Calculated properties

formula, space group, theory, result
Pb4 Sn1 Te5, "I4/mmm, No. 139", "the study of doping limits (r2SCAN+rVV10, against HSE06's band edges)", n-type doping limit below the conduction-band bottom 0.28 eV
montroydite (HgO), Pnma, "the study of doping limits (r2SCAN+rVV10, against HSE06's band edges)", n-type doping limit below the conduction-band bottom -0.45 eV; p-type doping limit above the valence-band top 0.40 eV; lower doping limit -0.45 eV
Cu1 In1 Mg1 Te3, "Cm, No. 8", "the study of doping limits (r2SCAN+rVV10, against HSE06's band edges)", n-type doping limit below the conduction-band bottom 0.51 eV; p-type doping limit above the valence-band top 0.24 eV; lower doping limit 0.24 eV
RbScS2, P63/mmc, "the study of doping limits (r2SCAN, against HSE06's band edges)", n-type doping limit below the conduction-band bottom -0.40 eV; p-type doping limit above the valence-band top -0.18 eV